[PBEsol] MoF3 [R-3c] (remark: not the ground state): calculated band-gap energy = 0.75 eV